Computed values

RuB2 in Pmmn was studied in DFT (r2SCAN), where its formation energy equals -0.31 eV/atom.

Within Boltzmann equation in r²SCAN+rVV10, SrLi$_2$GeTe$_4$ in I$\bar{4}$2m is found to have a share of the lattice thermal conductivity that is tunnelling between modes at 300 K by the Boltzmann equation in r2SCAN of 6.79 %, a ratio of the best direction's lattice thermal conductivity to the worst's at 300 K by the Boltzmann equation in r2SCAN of 1.23, a lattice thermal conductivity in its worst direction at 300 K by the Boltzmann equation in r2SCAN of 1.12 W/(m K), a mean width of the phonons, as a share of their frequency, at 300 K by the Boltzmann equation in r2SCAN of 2.78 % and a mean lattice thermal conductivity at 300 K by the Boltzmann equation in r2SCAN of 1.30 W/(m K).

Within DFT (r2SCAN), NaFe2Si2 in I4/mmm is found to have a magnetic moment of 0.67 μB/atom.

MnMg$_2$F$_6$ in P$\bar{3}$1m was studied in r²SCAN+U, with HSE06's ε∞, where its static dielectric constant equals 6.1.

Within r²SCAN+rVV10, the (100) surface of Na4Sn2Bi5 in P2/m (remark: perhaps lowered by a distortion) is found to have a surface energy of 0.39 J/m2.

Within DFT (r2SCAN), ZnYAsO in P4/nmm is found to have a formation energy of -2.04 eV/atom.

Within hybrid HSE06, quasi-harmonic to first order, gadolinium orthoaluminate perovskite is found to have a mean linear thermal expansion at 300 K by HSE06 of 6.9 10⁻⁶/K, a mean linear thermal expansion from 300 to 1000 K by HSE06 of 8.6 10⁻⁶/K, a mean Grüneisen parameter at 300 K by HSE06 of 1.38 and a thermal pressure coefficient at 300 K by HSE06 of 4.04 MPa/K.

BeCu$_2$SiTe$_4$ in I$\bar{4}$2m was studied in r²SCAN's bands fitted to HSE06's (with spin-orbit coupling), where its band gap of the bands used, in HSE06 with spin-orbit coupling equals 0.64 eV.